At the r²SCAN+rVV10 level, tetragonal SrMgScPt2 in I-4m2 shows a near-Fermi-level density of states (DOS, window half-width ≈ 0.2 eV) of 0.433 states/eV per atom.

According to PBEsol, AgCr4NiSe8 in F-43m (remark: doubtful) has an atomic volume of 19.5 Å^3/atom.

At the HSE06 level, ZnZr2Ti in P4/mmm shows a near-Fermi-level density of states (DOS, window half-width ≈ 0.2 eV) of 0.906 states/eV per atom and an avg. Fermi velocity vF of 3.271 10⁵ m/s.

At the BEEF-vdW level, orthorhombic Ba6Sr2CaZn3 in Cmm2 shows a heat of formation of -0.11 eV per atom.

At the PBEsol level, MgNi2AuN in P4/mmm shows a near-Fermi-level density of states (DOS, window half-width ≈ 0.4 eV) of 0.665 states/eV per atom.

At the SevenNet-l3i5+D3(BJ) (machine-learned potential) level, chalcopyrite zinc tin nitride (at 5 GPa) shows a lowest optical-branch frequency at the BZ center (negative for an imaginary mode) of 133.5 cm^-1.

According to PET-OMat-S (machine-learned potential), monoclinic Hg2MgSeTe2 in Cm has a lowest optical-branch frequency at the BZ center (negative for an imaginary mode) of 22.19 cm^-1, an average lattice thermal conductivity at room temperature of 0.842 W/(m K) and an average κL at room temperature (isotopically pure) of 0.844 W/(m K).

At the r2SCAN level, cubic Sr2AuP in Fm-3m shows a conduction-band effective mass of 0.17 mₑ.

At the PBEsol level, tetragonal Cu2ZnHfS4 in I-42m (+1.6% (001) biaxial strain, out-of-plane dimension fixed) (remark: without LO-TO splitting) shows an ω_max(Γ) of 358 cm^-1.

At the WC level, fluorite-type chromium dioxide in Fm-3m shows a lowest optical-branch frequency at the BZ center (negative for an imaginary mode) of 385.4 cm^-1.

At the rVV10 level, Ti4ZnAlN2 in P-6m2 shows an atomic volume of 13.3 Å^3/atom.

According to r²SCAN+D3(BJ), trigonal Hf2Zr2S3Se5 in P3m1 ((0001) in-plane biaxial strain of +3%) has a perpendicular strain ε⊥ along the (0001) normal of -1.446 %.

At the r2SCAN level, Cu3Si in Pm-3m (on the lattice of Cu3Ge) shows a lowest optical-branch frequency at the BZ center (negative for an imaginary mode) of 119.0 cm^-1.

According to PBEsol on HSE06 bands+SOC, aluminum antimonide ((111) in-plane biaxial strain of +1%) has an isotropically averaged electron mobility μe at room temperature of 586.4 cm²/Vs, an electron mobility at room temperature averaged over directions in the strained plane of 793.1 cm²/Vs, a μn (300 K, normal to strain plane) of 172.9 cm²/Vs, a p-type carrier mobility at room temperature (orientational average) of 752.5 cm²/Vs, a mean in-plane hole mobility at room temperature (plane of strain) of 436.5 cm²/Vs and a hole mobility perpendicular to the strained plane at room temperature of 1385 cm²/Vs. In experiments on unstrained AlSb (F-43m), the electron mobility is 200 cm²/(V s) (298 K). In experiments on unstrained AlSb (ZnS type, F-43m), the hole mobility is 420 cm²/(V s).

According to HSE06, Fe3Ni3Sb2As in P-6 (remark: not the ground state) has a net magnetic moment μ of 0.88 μB/atom.

According to PBEsol, trigonal Sc2AuCuGe2 in P3m1 has a Poisson's ratio (Hill) of 0.269, a vL (polycrystal) of 4.960 km/s, a transverse acoustic velocity vT in polycrystalline form of 2.788 km/s and a ΘD (elastic) of 358.5 K.